{"formula": "Zn_Al defect near the interface between amorphous Al2O3 and the amorphous In3GaZn2O8 beneath it", "case": "5.2 Å deep in the a-Al2O3 layer measured from interface 1, bonded to 5 O", "xc": "HSE06", "remark": "one site in one model; this method missed its lab check", "A_iso(17O) of the atom with the highest spin population, q = 0 [MHz]": -48.7}